Calculations on a Σ19 symmetric tilt boundary with boundary plane (116) and tilt axis [1-10] in CsCl-type RuAl with DFT (r2SCAN) (remark: not checked against measurements; may not be converged) yield a work of separation of 3.75 J/m².